First-principles data

Compound  Symmetry  System  Functional  Remark  Result
IrAu3  I4/mmm  -  DFT-PBEsol  without LO-TO splitting  ω_max(Γ) 172 cm-1
Pd2ZnAl  P4/mmm  -  LAK  -  enthalpy of formation -0.66 eV/atom
MoTi3N4  Pmmm  -  MACE-MPA-0 (machine-learned potential)  -  lowest q = 0 optical phonon frequency ν_opt (minus sign if imaginary) 18.88 cm-1
FeNiAl2  P4/mmm  with the lattice vectors of FePdAl2  mBEEF  -  calculated VBM–CBM gap 0.00 eV